Calculated properties

intermetallic Mg3ScAg4 in P4/mmm
functional: MACE-MPA-0 (machine-learned potential)
remark: without LO-TO splitting
top optical phonon: 214 cm⁻¹

W2SiC in Imm2
functional: DFT-r2SCAN
density: 13.25 g/cm³
mean distance to the nearest neighbour: 2.275 Å
mean distance from C to its 6 nearest neighbours: 2.341 Å
mean distance from Si to its 6 nearest neighbours: 2.446 Å

SrAs2Se3S in P1
functional: MS-PBEl
energy of formation: -0.66 eV per atom

intermetallic Mn5Pt in Cmmm
functional: PET-OMat-S (machine-learned potential)
remark: without LO-TO splitting
top optical phonon: 235 cm⁻¹

intermetallic LaAuZn2Sn in I4mm
functional: DFT-PBEsol
resistivity at 300 K: 32.9 μΩ cm

intermetallic WNi4 in I4/m, uniaxial strain ∥ [110]: +2.4%, transverse dimensions constant
functional: DFT-HSE06
calculated band gap: 0.00 eV

intermetallic NiIn2 in P4/mmm
functional: SevenNet-0 (machine-learned potential)
remark: without LO-TO splitting
top optical phonon: 190 cm⁻¹

Al4N3P in I-42m
functional: DFT-PBEsol
mean electron mass: 0.25 electron masses

RbLiGa2S4 (rubidium lithium gallium sulfide) in I-4
functional: PET-OMAD-S (machine-learned potential)
remark: without LO-TO splitting
top optical phonon: 355 cm⁻¹

ZrTi2NbN4 (zirconium titanium niobium nitride) in P4/mmm
functional: AM05
calculated band gap: 0.00 eV

ZrNbAs in I4/mmm, -1.6% biaxial strain in the (001) plane
functional: TM
volume: 17.8 Å³ per atom

Ti3AlC in Pm-3m, +2.25% uniaxial strain along [110], other dimensions held
functional: DFT-r2SCAN
density of states within about 0.2 eV of the Fermi level: 0.600 states/eV per atom
energy relative to the unstrained cell: 6.504 meV/atom
uniaxial stress, positive in tension: 6.205 GPa

ordered In0.25Ga0.75P in Pmm2
functional: DFT (LDA)
calculated smallest direct gap: 1.251 eV

InGa2Al3As6 (indium gallium aluminum arsenide) in P3m1
functional: PET-OMat-S (machine-learned potential)
lowest optical phonon at the zone centre (negative if imaginary): 33.93 cm⁻¹

NaAgMgSnS4 in I-4
functional: DFT-r2SCAN
density: 3.364 g/cm³
mean distance to the nearest neighbour: 2.475 Å
lattice constant a: 5.620 Å
lattice constant c: 12.57 Å
mean distance from the Mg site to its 4 nearest neighbours: 2.469 Å

PdCoO2 delafossite, +0.75% strain applied along the [1-100] axis
functional: DFT-r2SCAN
lattice constant a: 2.840 Å
lattice constant c: 17.73 Å
density: 7.979 g/cm³
mean distance to the nearest neighbour: 1.919 Å
shortest distance from Pd to its first shell of neighbours: 1.999 Å
longest distance from Pd to its first shell of neighbours: 1.999 Å
observed: unstrained PdCoO2 (delafossite, R-3m): a = 2.83, c = 17.743 Å